Calculated properties

1. cubic La4N3 in Pm-3m, on the lattice of Y4N3: r2SCAN density of states within about 0.2 eV of the Fermi level 0.348 states/eV per atom
2. monoclinic In4N3Sb in Pm: MS2 density of states within about 0.2 eV of the Fermi level 0.147 states/eV per atom
3. orthorhombic ZrCu2Ni2Ga in Imm2: PBEsol density of states within about 0.2 eV of the Fermi level 0.704 states/eV per atom
4. rhombohedral Mg2Co3Ga in R-3m, +2% biaxial strain in the (0001) plane, other dimensions held: PBEsol density of states within about 0.2 eV of the Fermi level 0.927 states/eV per atom, spin polarisation near the Fermi level -55.20 %, largest spin moment on one atom 1.320 μB, energy relative to the unstrained cell 10.01 meV/atom, mean in-plane stress, positive in tension 5.655 GPa
5. orthorhombic dicobalt nitride in Pnnm, +5.4% shear strain between [010] and [100]: LDA density of states within about 0.2 eV of the Fermi level 0.865 states/eV per atom
6. NbRu2Al in Fm-3m, +0.5% biaxial strain in the (001) plane: rev-vdW-DF2 density of states within about 0.2 eV of the Fermi level 0.073 states/eV per atom, energy relative to the unstrained cell 1.016 meV/atom, mean in-plane stress, positive in tension 2.236 GPa
7. rhombohedral V2MoN3 in R32: r²SCAN-L density of states within about 0.2 eV of the Fermi level 0.433 states/eV per atom
8. orthorhombic Zr2ZnAl in Pmmm: LDA density of states within about 0.2 eV of the Fermi level 0.672 states/eV per atom, mean Fermi velocity 3.762 10⁵ m/s
9. C54 titanium digermanide in Fddd, -1% biaxial strain in the (100) plane: r²SCAN+D3(BJ)-ATM density of states within about 0.2 eV of the Fermi level 0.316 states/eV per atom, energy relative to the unstrained cell 3.170 meV/atom, mean in-plane stress, positive in tension -3.358 GPa
10. hexagonal Pt2B in P63/mmc, +2.25% biaxial strain in the (0001) plane, other dimensions held: HSE06 density of states within about 0.2 eV of the Fermi level 0.457 states/eV per atom, energy relative to the unstrained cell 17.85 meV/atom, mean in-plane stress, positive in tension 9.632 GPa
11. TiMoSi2 in Pmm2: PBEsol density of states within about 0.2 eV of the Fermi level 0.456 states/eV per atom, mean Fermi velocity 5.242 10⁵ m/s, shear modulus (Hill average) 81.33 GPa, Young's modulus (Hill average) 211.5 GPa, Drude plasma energy (mean over directions) 5.348 eV, resistivity times mean free path, ρλ (mean over directions) 10.79 10⁻¹⁶ Ω m²
12. Ta2MoW5 in P-4m2: revTPSS density of states within about 0.2 eV of the Fermi level 0.387 states/eV per atom
13. trigonal LaAuSb in P3m1: revTPSS density of states within about 0.2 eV of the Fermi level 0.570 states/eV per atom, mean Fermi velocity 4.286 10⁵ m/s
14. tetragonal BaAgN2 in P4/mmm, on the lattice of BaAgO2: WC density of states within about 0.2 eV of the Fermi level 1.201 states/eV per atom, mean Fermi velocity 3.126 10⁵ m/s
15. cubic Nb3Ru in Fm-3m, at 10 GPa: HISS density of states within about 0.2 eV of the Fermi level 0.450 states/eV per atom, mean Fermi velocity 6.436 10⁵ m/s
16. tetragonal MgLaRu2Ge2 in P4mm: rev-vdW-DF2 density of states within about 0.2 eV of the Fermi level 0.436 states/eV per atom
17. WPt2Cu in P4/mmm: rev-vdW-DF2 density of states within about 0.2 eV of the Fermi level 0.469 states/eV per atom, mean Fermi velocity 5.426 10⁵ m/s, shear modulus (Hill average) 110.4 GPa, Young's modulus (Hill average) 287.2 GPa, elastic constant C11 428.1 GPa, elastic constant C12 119.1 GPa
18. cubic Sr2ScAlO6 in Fm-3m: rSCAN density of states within about 0.2 eV of the Fermi level 0.759 states/eV per atom
19. tetragonal Pt2CdCu in P4mm, on the lattice of Pt2AuCu: rev-vdW-DF2 density of states within about 0.2 eV of the Fermi level 0.509 states/eV per atom, mean Fermi velocity 6.529 10⁵ m/s
20. tetragonal MgTaAu2 in P4/mmm: r2SCAN density of states within about 0.2 eV of the Fermi level 0.557 states/eV per atom, mean Fermi velocity 6.702 10⁵ m/s, Drude plasma energy (mean over directions) 6.859 eV, Drude plasma energy (in the basal plane) 7.433 eV, Drude plasma energy (along c) 5.536 eV, resistivity times mean free path, ρλ (mean over directions) 8.080 10⁻¹⁶ Ω m²
21. rhombohedral Sc3S2 in R-3m, +2.4% uniaxial strain along [0001], other dimensions held: LDA density of states within about 0.2 eV of the Fermi level 0.974 states/eV per atom, energy relative to the unstrained cell 4.938 meV/atom, uniaxial stress, positive in tension 3.752 GPa
22. Sr2CaZn3 in P4/mmm: LDA density of states within about 0.2 eV of the Fermi level 0.711 states/eV per atom
23. orthorhombic ordered W0.5Mo0.5C in Pmm2: r2SCAN density of states within about 0.2 eV of the Fermi level 0.174 states/eV per atom, mean Fermi velocity 5.105 10⁵ m/s
24. tetragonal Rh2AgZn3 in P4/mmm: AM05 density of states within about 0.2 eV of the Fermi level 0.248 states/eV per atom